First-principles data

transition-state theory on r2SCAN+rVV10 run on Cu2O(100) with 5.6 bridging OH per nm² (a model of copper's native oxide), carrying the product of O-H* + MoCl5 → O-MoCl4* + HCl, H2 adsorbed, 1.43 nm² supercell, gas pressure 10 Pa (remark: not checked against measurements) finished: common logarithm of the fraction of sites occupied by the intact molecule at equilibrium at 250 °C, disregarding reactions = -8.7
r2SCAN+rVV10//rev-vdW-DF2 run on CH2OH on the Al/Co-terminated (110) surface of CoAl (remark: the same calculation in rev-vdW-DF2 missed its lab check; the slab's lower magnetic state isn't used) finished: formation energy (gas-phase references: CH4, H2O, H2) = 0.79 eV